According to r2SCAN+rVV10, the (30-2) face of In5SbAs2P2 (C2) has an ionization potential of 5.12 eV.

According to r²SCAN, Si39C41 (P-42m) has a bulk modulus of 230 GPa.

At the r²SCAN level, the (11-2) face of PaInSr2O6 (P21/c) shows a surface energy of 1.14 J/m2.

According to r2SCAN+rVV10, Ti3Hf4Cs2C14Te6Se6 (P3) has a magnetic moment of 0.00 μB/atom.

At the r²SCAN level, CsAlTh2Ti2O10 (P21/c) shows a mean surface energy of the equilibrium shape of 0.59 J/m², a share of the equilibrium shape on its main form of face of 64 %, a flatness of the equilibrium shape of 3.27, an elongation of the equilibrium shape of 1.09, a sphericity of the equilibrium shape of 0.70 and a formation energy of a 5 nm particle of -3.396 eV per atom.

According to r²SCAN, Al2Zr12BaGe (Cmcm) has a formation energy of -0.23 eV/atom.

According to r²SCAN, Zr2Gd6LaNaN10 (P-6m2) has an energy above competing phases of 42 meV/atom.

At the HSE06 level, MgB2O4 (P21) shows a theoretical least direct gap of 8.64 eV.

At the LDA level, AlY16Si11 (P-4) shows a magnetic moment of 0.00 μB/atom.

According to r²SCAN, AlZnCu4 (P4/nmm) has a theoretical band gap of 0.00 eV.

According to r²SCAN, the (02-21) face of Al3MnTa2 (R-3m) has a work function of 4.21 eV.

According to r2SCAN+rVV10, the (110) surface of Ba2AgO3 (Immm) has a surface energy of 0.69 J/m2.

According to G0W0@r2SCAN, before the exciton, Al2Ga4O7 (Cmc21) has a theoretical band gap by G0W0, before the exciton of 5.14 eV.

At the r²SCAN level, Zr2KO2N (P-3m1) shows a magnetic moment of 0.00 μB/atom.

At the HSE06 level, Al2TeO6 (P42/mnm) shows a theoretical least direct gap of 4.41 eV, a theoretical band gap with spin-orbit coupling of 4.41 eV, a density of 5.35 g/cm³ and an energy above competing phases of -124 meV/atom.

At the r²SCAN level, ZrCr2O8 (Pmn21) shows a density of 2.81 g/cm³, an energy above competing phases of -26 meV/atom and a cohesive energy of 5.48 eV/atom.

According to HSE06 with spin-orbit coupling, GaBAs2 (I-42d) has an excess of the least direct gap over the band gap by HSE06 with spin-orbit coupling of 0.14 eV and a narrowing of HSE06's band gap by spin-orbit coupling of 0.11 eV.

At the r²SCAN level, K3Hf4Ti8N16 (R3m) shows a magnetic moment of 0.00 μB/atom.

At the r²SCAN level, MoIn23Sc8S47Cl (P1) (remark: the magnetic order is undecided) shows a largest atomic moment of 1.78 μB, a magnetisation of 0.02 T, a size of the spin polarisation at Fermi level of 51 % and a lead of parallel spins over the best other order of 2 meV per magnetic atom.

At the r2SCAN+rVV10 level, LiGdGe30Te24Se8 (P1) (remark: the magnetic order is undecided) shows a magnetic moment of 0.11 μB/atom.

According to r²SCAN, Sc2Zr17Cu6Ga3Si25S4 (Amm2) has a formation energy of -0.82 eV/atom.

According to HSE06+D3, Mg2ScAl5Te5S6 (R-3m) has a theoretical least direct gap of 3.14 eV, a theoretical band gap with spin-orbit coupling of 2.68 eV, a density of 3.78 g/cm³ and an energy above competing phases of 42 meV/atom.

According to r²SCAN, OsFeTiSi (F-43m) has a shear modulus of 150 GPa and a Young's modulus of 379 GPa.

According to r²SCAN, the (001) face of AlIn3As4 (Amm2) has a surface energy of 0.79 J/m2.

According to r2SCAN+rVV10, BiPtLi (P63/mmc) has a bulk modulus of 91 GPa.

At the HSE06 level, GaO2H2F (C2) shows a theoretical band gap of 5.89 eV.

At the r²SCAN level, Mn2SiN3 (Cmc21) shows a mean surface energy of the equilibrium shape of 1.52 J/m², a share of the equilibrium shape on its main form of face of 30 %, a flatness of the equilibrium shape of 1.01, an elongation of the equilibrium shape of 1.32, a sphericity of the equilibrium shape of 0.88 and a formation energy of a 5 nm particle of -0.669 eV per atom.

At the r²SCAN level, PaLaB4C2 (R-3m) shows a theoretical band gap of 0.00 eV.

According to r2SCAN+rVV10, the (3-1-21) face of Be4As2O (R-3) has a surface energy of 0.62 J/m2.

At the r²SCAN level, Li31Cu(CN2)16 (I-42m) shows a hole self-trapping energy of 0.66 eV and a depth of the self-trapped hole's level of 1.33 eV.

According to r2SCAN+rVV10, ScSbS3 (R-3) has a volume of 23.3 Å³/atom.

According to r²SCAN, the (411) face of AlCu17P9 (I-4m2) has a surface energy of 0.93 J/m2.